{"compound": "Cu3O8TaTi2", "space_group": "P2/m", "method": "r2SCAN", "compression modulus [GPa]": 128}